First-principles data

compound, system, functional, remark, separation of the gallium atom from its closest neighbor [angstrom]
amorphous SiOₓ (x = 1.75) containing one interstitial Ga atom, "charge 0, mean over cells' lowest sites", r²SCAN, this method missed its lab check; the glass is a bond-switching model, 2.38